DFT results

formula  space group  functional  density ρ [g cm⁻³]  energy above the lowest-energy combination of other phases [meV atom⁻¹]  cohesive energy of the solid [eV/atom]  density of states at the Fermi level [per eV per atom]  observed
MnSi2  I4/mmm  r2SCAN  5.29  39  4.39  0.17  MnSi2 (tetragonal): density = 5.24 g/cm³